[r2SCAN+rVV10 with HSE06 band edges] zincblende CdSe, Se_Cd: unpaired electrons (charge +2) = 0.00, unpaired electrons (charge +1) = 1, unpaired electrons (charge 0) = 0.00, unpaired electrons (charge -1) = 1, unpaired electrons (charge -2) = 0.00
[hybrid DFT (HSE06)] SeTeZn2 (P-4m2, No. 115), N_Te: transition level above valence band (0/-1) = 0.07 eV, transition level below conduction band (0/-1) = 1.91 eV
[DFT (r2SCAN)] rocksalt CaS(210) slab (Fm-3m, No. 225), CaS termination above CaS, from the bulk band edges: electron affinity = 2.31 eV
[DFT (r2SCAN)] L10 CoPt (P4/mmm, No. 123), dilute W dopant (remark: it replaces Co; with a chemical potential of -0.1 eV for the replaced atom): heat of solution from its element = -0.36 eV
[PBE0] HfZrO4 (Pc), Sr on Hf's site next to W on Hf's site, an ordered alloy (remark: the host may rearrange around Sr_Hf–W_Hf(+2)): transition level above valence band (+2/0) = 1.36 eV
[hybrid DFT (HSE06)] rhombohedral AlLaO3, N_O–F_O complex: binding energy (positive if they attract) (between neutral defects) = 3.60 eV
[hybrid DFT (HSE06)] Cu2GeSTe3Zn (Cm, No. 8), Al_Ge: transition level above valence band (0/-1) = 0.05 eV, transition level below conduction band (0/-1) = 0.44 eV
[DFT (r2SCAN)] AuCa4Pt3(001) slab (P4/mmm, No. 123), a half-occupied layer of PtAu termination above 2 Ca: surface energy = 1.10 J/m2
[r2SCAN+rVV10 with HSE06 band edges] Hg3Rb2S4 (Ibam, No. 72), F_S: zero phonon line (electron capture at charge 0) = 1.49 eV, relaxation energy (electron capture at charge 0) = 0.74 eV, mean phonon energy (electron capture at charge 0) = 23 meV, lower bound on the Huang Rhys factor (electron capture at charge 0) = 32.5, classical barrier to nonradiative capture (electron capture at charge 0) = 0.19 eV, emission peak if radiative (electron capture at charge 0) = 0.76 eV
[DFT (r2SCAN)] rocksalt MgO, diffusion of the N_O-V_O complex, 1+ charge state (remark: this method missed its lab check): migration barrier (in all three dimensions) = 2.52 eV
[DFT (r2SCAN)] B2GeMn5(101) slab (I4/mcm, No. 140), Mn termination above Mn and B and, on the other side, Mn termination above B, Mn and Ge: mean surface energy = 2.10 J/m², mean tensile surface stress averaged over directions = 1.0 N/m
[r2SCAN with HSE06 band edges] O7TaY3 (C2221, No. 20), H_i: transition level above valence band (+1/-1) = 3.20 eV, transition level below conduction band (+1/-1) = 1.95 eV
[DFT (r2SCAN)] As4Ca3Ge2(010) slab (P21/c, No. 14), Ca2As2 termination above Ge, from the bulk band edges: ionization energy = 4.38 eV
[DFT (r2SCAN)] SrCu2(BO3)2 (I-42m): calculated least direct gap = 1.61 eV
[DFT (r2SCAN)] Cu3Zn (Pm-3m), (110) surface, ending in half a plane of Cu over CuZn: tensile surface stress averaged over directions = 1.9 N/m
[r2SCAN with HSE06 band edges] cubic OSZr, V_S (remark: further charges may be stable): transition level above valence band (+2/+1) = 2.15 eV, transition level below conduction band (+2/+1) = 1.39 eV, transition level above valence band (+1/0) = 2.56 eV, transition level below conduction band (+1/0) = 0.98 eV
[hybrid DFT (HSE06)] Y2VO4(PO4) (I-4m2), (100) surface, ending in O over O and Y2VO4P, from the bulk band edges: electron affinity = 3.97 eV
[DFT (r2SCAN)] Al8DyFe4(110) slab (I4/mmm, No. 139), 2 Fe termination above 2 Al and, on the other side, 2 Al termination above 2 Al and DyFe2: mean surface energy = 1.99 J/m², mean tensile surface stress averaged over directions = 0.8 N/m
[r2SCAN+rVV10] OSeTe(10-1) slab (P21/m, No. 11), Te termination above O: surface energy = 0.27 J/m2
[r2SCAN with HSE06 band edges] CaSeO4 (I41/a), Cl on O's site: zero phonon line (hole capture at charge 0) = 3.03 eV, relaxation energy (hole capture at charge 0) = 1.64 eV, mean phonon energy (hole capture at charge 0) = 43 meV, lower bound on the Huang Rhys factor (hole capture at charge 0) = 37.8, classical barrier to nonradiative capture (hole capture at charge 0) = 0.29 eV, emission peak if radiative (hole capture at charge 0) = 1.39 eV
[DFT (r2SCAN)] Ge3Mo5 (I4/mcm, No. 140), dilute B_Ge: heat of solution at saturation = 0.80 eV, change of volume = -9.0 Å³ per solute atom
[r2SCAN+rVV10 with HSE06 band edges] Mg2SnSiAs4 (I-4), As vacancy: emission width at 300 K (hole capture at charge -1) = 0.31 eV
[CCSD(T) embedded in RPA+] monoclinic HfO2, S hopping between interstitial positions, 2+ charge state (remark: this method missed its lab check): migration barrier (within the (1 0 0) plane) = 2.61 eV
[hybrid DFT (HSE06)] Ca5GeSe6(131) slab (C2/m, No. 12), Ca5GeSe6 termination above Ca5GeSe6, from the bulk band edges: ionization energy = 5.03 eV
[r2SCAN with HSE06 band edges] F6HfLi2 (P-31m, No. 162), Eu_Li, optimal growth conditions for forming the defect: formation energy with Fermi level in mid gap = -0.37 eV
[r2SCAN with HSE06 band edges] Ag2BaMgO8V2 (P-3, No. 147), Li_Mg, assuming phase equilibrium with the bulk decomposition products (remark: further charges may be stable): formation energy with Fermi level at valence band top (charge 0) = 1.45 eV, formation energy with Fermi level at valence band top (charge -1) = 2.39 eV
[r2SCAN+rVV10] CdSe2Zn (P-4m2, No. 115): nearest neighbours (Zn–Se) = 2.46 Å, nearest neighbours (Cd–Se) = 2.63 Å
[DFT (r2SCAN)] PS5Sc6(10-1) slab (C2/m, No. 12), PS5Sc6 termination above PS5Sc6: tensile surface stress averaged over directions = 1.9 N/m
[r2SCAN with HSE06 band edges] rhombohedral Ba2BiO6Sb, V_Bi, optimal growth conditions for forming the defect (remark: further charges may be stable): formation energy with Fermi level at valence band top (charge -1) = 2.67 eV, formation energy with Fermi level at valence band top (charge -3) = 3.81 eV
[DFT (r2SCAN)] C4Zr5 (R-3m, No. 166), V_C⁰, C-rich growth conditions, 6c site at fractional coordinates (0, 0, 0.3): formation energy = 1.58 eV
[r2SCAN+rVV10] GeHgSe(101) slab (P21/m, No. 11), Hg termination above Ge and Se: outer atoms move out from slab middle (Hg) = -0.89 Å
[DFT (r2SCAN)] O4Rb2TbY (P-3m1, No. 164), self-trapped electron polaron (remark: no self-trapped carrier was found): trapping energy = 0.00 eV